- a-HfO2 (6.7 OH/nm²), reaction O-H* + Hf(NMe2)4 → O-Hf(NMe2)3* + HNMe2 (Hf(NMe2)4 = tetrakis(dimethylamido)hafnium) at a full inhibitor layer of isopropanol (bound by iPrOH + OH* → C3H7O* + H2O; 5.0 per nm²), less one molecule per cell,, 1.19 nm² of surface per supercell: ωB97M-V//r2SCAN+rVV10 (remark: not checked against measurements; one patch of a glass that a learned potential made) E_TS − E(separated reactants) 1.56 eV, E_TS − E_IS, with the adsorbed state as initial state (IS) 2.36 eV, shift of the transition-state energy by the inhibitor, inhibited less uninhibited surface, each at its best site 3.69 eV, reaction energy before product desorption, relative to the separated reactants 0.71 eV, ΔE_rxn (separated reactants → separated products) 0.75 eV
- clean ruthenium (0001) surface, reaction CoCp2 → C10H9Co* + H* (by C-H scission; CoCp2 = bis(cyclopentadienyl)cobalt) at a full inhibitor layer of acetylacetone (enol) (bound by Hacac → C5H7O2* + ½ H2; 2.5 per nm²), less one molecule per cell,, in-plane cell area 1.57 nm², pressure of the gas 10 Pa: transition-state theory on optB88-vdW//r2SCAN+rVV10 (remark: not checked against measurements; assumes that the H is carried off; with estimated vibrations) log10 of the net rate per site in s⁻¹ at 150 °C, ignoring competing reactions 4.3, log10 of the net rate per site in s⁻¹ at 250 °C, ignoring competing reactions 4.2, log10 of the net rate per site in s⁻¹ at 350 °C, ignoring competing reactions 4.2
- Si(100)-(2×1) surface with one NH2 and one H per dimer and all NH2 groups aligned on one side of the row, reaction Ru(tmm)(CO)3 → Ru(tmm)(CO)2* + CO (Ru(tmm)(CO)3 = tricarbonyl(trimethylenemethane)ruthenium) at a full inhibitor layer of butanethiol (bound by BuSH + NH2* → C4H9S* + NH3; 3.4 per nm²), 1.18 nm² of surface per supercell: rev-vdW-DF2//r2SCAN+rVV10 (remark: not checked against measurements) reaction energy before product desorption, relative to the separated reactants 1.78 eV, ΔE_rxn (separated reactants → separated products) 1.23 eV
- clean (010) surface of orthorhombic NiSi (Pnma, b < a and b < c), reaction Hf(NMe2)4 → C8H23HfN4* + H* (by C-H scission; Hf(NMe2)4 = tetrakis(dimethylamido)hafnium) at a full inhibitor layer of aniline (bound by aniline → C6H6N* + H*; 2.7 per nm²), less one molecule per cell,, 1.13 nm² of surface per supercell: r2SCAN+rVV10 (remark: an unconfirmed saddle; the slab has a lower form) q_B(reacting Ni, TS) from Bader charge analysis -0.24 e, q_B(reacting Si, TS) from Bader charge analysis 1.09 e, q_B(reacting C, TS) from Bader charge analysis 0.14 e, q_B(reacting H, TS) from Bader charge analysis -0.06 e
- a-Ta2O5 (4.7 OH/nm²), reaction O-H* + MoCp2H2 → O-MoH(C5H5)2* + H2 (MoCp2H2 = bis(cyclopentadienyl)dihydridomolybdenum), in-plane cell area 1.27 nm², pressure of the gas 10 Pa: transition-state theory on HSE06-D3(BJ)//r2SCAN+rVV10 (remark: r2SCAN+rVV10 missed its lab check on sticking probabilities; a lower path may exist; a structure isn't fully relaxed; one patch of a glass that a learned potential made; the slab has a lower form) log10 of the net rate per site in s⁻¹ at 150 °C, ignoring competing reactions -6.0, log10 of the net rate per site in s⁻¹ at 250 °C, ignoring competing reactions -2.5, log10 of the net rate per site in s⁻¹ at 350 °C, ignoring competing reactions -1.5, log10 of the net rate per site in s⁻¹ at 450 °C, ignoring competing reactions -1.4
- amorphous MoO3 with an OH density of 4.1 nm⁻², as a model of native Mo oxide, MoO2Cl2 adsorbed on a full inhibitor layer of ethanol (bound by EtOH + OH* → C2H5O* + H2O; 3.4 per nm²), less one molecule per cell,, 1.46 nm² of surface per supercell: transition-state theory on optB88-vdW//r2SCAN+rVV10 (remark: not checked against measurements; one patch of a glass that a learned potential made; with estimated vibrations) E_a(molecular desorption, 400 °C) in the Arrhenius rate law 0.94 eV, log10 of the molecular desorption rate constant in s⁻¹ at 250 °C 9.0, log10 of the molecular desorption rate constant in s⁻¹ at 400 °C 11.1, log10 of the molecular desorption rate constant in s⁻¹ at 550 °C 12.3
- clean copper (111) surface, HfCl4 adsorbed on a full inhibitor layer of diethyl disulfide (bound by Et2S2 → 2 C2H5S*; 2.7 per nm²), less one molecule per cell,, 1.48 nm² of surface per supercell: r2SCAN+rVV10 (remark: not checked against measurements; the inhibitors move aside, over an unknown barrier; the reference layer relaxed to a lower form) non-dissociative adsorption energy (negative if bound) -1.79 eV
- bare C54 TiSi2(001) surface, reaction MoCl5 → MoCl4* + Cl* at a full inhibitor layer of bis(dimethylamino)dimethylsilane (bound by SiMe2(NMe2)2 → SiC4H12N* + C2H6N*; 1.3 per nm²), in-plane cell area 1.57 nm², pressure of the gas 10 Pa: transition-state theory on optB88-vdW//r2SCAN+rVV10 (remark: not checked against measurements; from a constrained structure, not a true saddle; other bonds change too; the inhibitors move aside, over an unknown barrier; the slab has a lower form; with estimated vibrations) log10(k_−1/s⁻¹) for the reverse step at 400 °C 11.7
- clean rhodium (111) surface, reaction [C6H5N]H* + Ru(EtCp)2 → [C6H5N]Ru(EtCp)* + EtCpH (Ru(EtCp)2 = bis(ethylcyclopentadienyl)ruthenium) at a full inhibitor layer of aniline (bound by aniline → C6H6N* + ½ H2; 3.0 per nm²), in-plane cell area 0.99 nm², pressure of the gas 10 Pa: transition-state theory on optB88-vdW//r2SCAN+rVV10 (remark: not checked against measurements; crowded by its periodic images; its electronic state is in doubt; r2SCAN+rVV10's magnetism here may be an artefact; with estimated vibrations) log10 of the forward rate constant from the adsorbed state (s⁻¹) at 250 °C -9.0
- a-SiO2 (4.1 OH/nm²), tetrakis(dimethylamido)molybdenum adsorbed on a full inhibitor layer of bis(dimethylamino)dimethylsilane (bound by SiMe2(NMe2)2 + H* → SiC4H12N* + C2H7N; 2.1 per nm²), 1.45 nm² of surface per supercell: optB88-vdW//r2SCAN+rVV10 (remark: not checked against measurements; one patch of a glass that a learned potential made; the slab has a lower form) non-dissociative adsorption energy (negative if bound) -0.89 eV
- Co native oxide surface model: wurtzite CoO(0001), 5.7 OH/nm², all bridging, full inhibitor layer of bis(dimethylamino)dimethylsilane (bound by SiMe2(NMe2)2 + H* → SiC4H12N* + C2H7N), in-plane cell area 1.40 nm², areal density of 2.8 molecules/nm²: r2SCAN+rVV10 (remark: this form may be reached only by further steps) slab E_HOMO (vacuum level = 0) -3.26 eV, energy of the slab's lowest empty electronic level with the vacuum level at zero -2.26 eV
- clean molybdenum (110) surface, reaction Si(OH)(OtBu)3 → Si(OH)(OtBu)2* + OtBu* (Si(OH)(OtBu)3 = tris(tert-butoxy)(hydroxy)silane) at a full inhibitor layer of butanethiol (bound by BuSH → C4H9S* + ½ H2; 5.9 per nm²), in-plane cell area 1.54 nm², pressure of the gas 10 Pa: transition-state theory on rev-vdW-DF2//r2SCAN+rVV10 (remark: not checked against measurements; a structure isn't fully relaxed; a surface atom is drawn up, over an unknown barrier; from a constrained structure, not a true saddle; the final products' energy is unknown; with estimated vibrations) log10 of the net rate per site in s⁻¹ at 150 °C, ignoring competing reactions -120.5, log10 of the net rate per site in s⁻¹ at 250 °C, ignoring competing reactions -98.2, log10 of the net rate per site in s⁻¹ at 350 °C, ignoring competing reactions -83.1